DFT results

Task: estimate the rev-vdW-DF2 result for scandium oxide chloride [R-3m].
Answer: net magnetic moment μ 0.00 Bohr magnetons per atom